First-principles data

am-InGaZnO₄, Zn atom (bonded to 3 O; 3.46 Å from the defect) at an O vacancy (charge +2; the missing O was bonded to 2 Ga and 1 Zn; nearest metals Ga at 2.3 Å, Zn at 2.4 Å, Ga at 2.4 Å, Ga at 3.1 Å and In at 3.5 Å) / r²SCAN (remark: not checked against measurements; a learned potential made the glass; without the cell's charged background, about 0.2 eV higher per unit of positive charge; with the core hole its sign may differ) / initial-state Zn 1s binding-energy shift (relative to its element's mean in the defect-free film) 0.96 eV / initial-state Zn 1s binding-energy shift (relative to the same atom without the defect) 0.16 eV